First-principles data

With r²SCAN+rVV10, we obtain for cubic Laves phase YRh₂(100) on an orthorhombic Ti₆Ge₅(010) substrate a work of interfacial separation of 3.57 J m-2, a minimum atom–atom distance between film and substrate of 2.27 Å and a contact potential across the interface of 0.334 eV.